compound  symmetry  system  functional  result  measured
AsCu3Te4  I-42m, tetragonal  -  r2SCAN meta-GGA  mass density 6.08 g/cm^3; formation energy with respect to competing phases 6 meV per atom; cohesion energy 3.02 eV per atom; electronic DOS g(EF) 0.29 per eV per atom  -
BiF5K2  Pnma, orthorhombic  -  r²SCAN+rVV10  mass density 4.72 g/cm^3; formation energy with respect to competing phases -3 meV per atom; cohesion energy 3.98 eV per atom  -
pyrochlore O7Sm2Zr2  -  -  HSE06 hybrid DFT  mass density 6.64 g/cm^3; formation energy with respect to competing phases -2 meV per atom  density = 6490 kg/m³
Fe3Ir4  C2/m, monoclinic  -  r2SCAN meta-GGA  mass density 16.58 g/cm^3; formation energy with respect to competing phases 68 meV per atom; cohesion energy 6.18 eV per atom; electronic DOS g(EF) 0.65 per eV per atom  -
AlCuSc  Amm2, orthorhombic  -  r2SCAN meta-GGA  mass density 4.63 g/cm^3; formation energy with respect to competing phases 47 meV per atom; cohesion energy 4.28 eV per atom; electronic DOS g(EF) 0.70 per eV per atom  -
hexagonal O3Y2  P-3m1, trigonal  -  r2SCAN meta-GGA  mass density 5.54 g/cm^3; formation energy with respect to competing phases 55 meV per atom; cohesion energy 7.17 eV per atom  O3Y2 (Ia-3): density = 5.01 g/cm³ (theoretical density), cohesive energy = 7.257 eV per atom (heats of formation)
C6H4BO2Br  C2/c, monoclinic  -  r2SCAN meta-GGA  mass density 1.86 g/cm^3; formation energy with respect to competing phases 234 meV per atom; cohesion energy 5.30 eV per atom  -
FeLi2O4Si  Pmn21, orthorhombic  -  r²SCAN+U  mass density 3.27 g/cm^3; formation energy with respect to competing phases -24 meV per atom  -
KO3RbSi  Ama2, orthorhombic  -  r2SCAN meta-GGA  mass density 3.19 g/cm^3; formation energy with respect to competing phases 24 meV per atom; cohesion energy 4.96 eV per atom  -
As4KN3O6  P6/mmm, hexagonal  -  r2SCAN meta-GGA  mass density 3.49 g/cm^3; formation energy with respect to competing phases 99 meV per atom; cohesion energy 4.11 eV per atom  -
AsSc3Se3  I4132, cubic  NM calculation  r²SCAN+rVV10  mass density 4.62 g/cm^3; cohesion energy 5.26 eV per atom  -
Cr3GeC  Cmcm  -  r2SCAN meta-GGA  mass density 6.77 g/cm^3; formation energy with respect to competing phases -6 meV per atom; cohesion energy 4.43 eV per atom; electronic DOS g(EF) 0.45 per eV per atom  -